| compound | space group | system | functional | surface energy [J/m²] |
|---|---|---|---|---|
| MgHf3B8 | P6/mmm | (0001) surface | r2SCAN | 1.71 |